Calculated properties

C$_{10}$H$_{12}$I$_4$N$_2$Pb (No. 14) / r2SCAN with spin–orbit coupling / VB spin splitting: 0.00 meV / valence-band spin-splitting coefficient α: 0.00 eV Å / CB spin splitting: 0.00 meV / conduction-band spin-splitting coefficient α: 0.00 eV Å
C$_{11}$H$_{21}$AuCl$_4$N$_2$ (No. 36) / r2SCAN with spin–orbit coupling / VB spin splitting: 0.00 meV / CB spin splitting: 0.00 meV
B$_8$O (No. 6) / r2SCAN with spin–orbit coupling / VB spin splitting: 0.00 meV / CB spin splitting: 0.00 meV
HgGeF$_5$ (No. 2) / r2SCAN with spin–orbit coupling / VB spin splitting: 0.00 meV / valence-band spin-splitting coefficient α: 0.00 eV Å / CB spin splitting: 0.00 meV / conduction-band spin-splitting coefficient α: 0.00 eV Å
LiPbGaF$_6$ (No. 149) / r2SCAN with spin–orbit coupling / VB spin splitting: 1 meV / CB spin splitting: 350 meV
C$_{20}$H$_{20}$I$_3$N$_4$O$_2$Re (No. 2) / r2SCAN with spin–orbit coupling / VB spin splitting: 0.00 meV / valence-band spin-splitting coefficient α: 0.00 eV Å / CB spin splitting: 0.00 meV / conduction-band spin-splitting coefficient α: 0.00 eV Å
CsNF$_6$ (No. 166) / r2SCAN with spin–orbit coupling / VB spin splitting: 0.00 meV / valence-band spin-splitting coefficient α: 0.00 eV Å / CB spin splitting: 0.00 meV / conduction-band spin-splitting coefficient α: 0.00 eV Å
Na$_3$NbO$_4$ (No. 13) / r2SCAN with spin–orbit coupling / VB spin splitting: 0.00 meV / valence-band spin-splitting coefficient α: 0.00 eV Å / CB spin splitting: 0.00 meV / conduction-band spin-splitting coefficient α: 0.00 eV Å